Compound & System & Theory & Remark & VBM energy of the doped crystal relative to the pristine VBM, after alignment at the host cores [eV] & Unfolded spectral weight of the valence band maximum [%] & Sn contribution to the valence band maximum [%] & Energy of the minority-spin valence band edge relative to the majority-spin edge [eV] & CBM energy of the doped crystal relative to the pristine CBM, after alignment at the host cores [eV] & Retained spectral weight at the conduction band minimum (CBM) [%] \\
\hline
AlSb (F-43m) with Sn replacing 3.12% of the Al atoms (5.4×10²⁰ cm⁻³) & without spin-orbit coupling, r2SCAN+rVV10 cell size and shape kept as before doping, periodically spaced neutral dopants & TASK on r2SCAN geometries & not checked against measurements & -0.014 & 99 & 0.9 & 0.015 & 0.000 & 83 \\